PBEsol predicts that tetragonal Pd2CuV (space group P4/mmm) (remark: doubtful: the cell and its end members may not have kept one structure) has an energy of mixing ΔE_mix (reference states: VCu3 and VPd3, both in space group P4/mmm) of -76.56 meV per atom.